Compound	Symmetry	Case	Theory	Theoretical band gap [eV]
Hf$_{2}$Pt$_{3}$Ru$_{3}$	Pmmm	fixed Hf$_{2}$Pt$_{3}$Ni$_{3}$ cell	DFT (PBEsol)	0.00